Calculated properties

LDA on rescaled PBEsol geometries predicts that the close-packed ledge of type B (triangular microfacet) on the (111) surface, Ti-terminated, of cubic titanium(III) nitride (Fm-3m) (single-layer height, without reconstruction) (remark: the same calculation in r2SCAN+rVV10 missed its lab check; the unreconstructed terrace may be unstable against steps) has a step formation energy per length (extrapolated to an isolated step from terraces 6.0 to 13.8 Å wide) of -198.5 meV/Å.
RPBE on rescaled PBEsol geometries predicts that the [1-12] step on the (110) surface of cubic iridium (Fm-3m) (single-layer height, without reconstruction) (remark: the same calculation in r2SCAN+rVV10 missed its lab check; not converged with the slab's thickness or the k-mesh) has a step formation energy per length (extrapolated to an isolated step from terraces 4.4 to 13.3 Å wide) of 33.9 meV/Å.